KVTe₃ (C222₁, No. 20)
functional: DFT (PBEsol)
atomic volume: 29.4 Å³ per atom

Rh2CuAl3 (P4/mmm)
functional: DFT (r2SCAN)
atomic volume: 13.1 Å³ per atom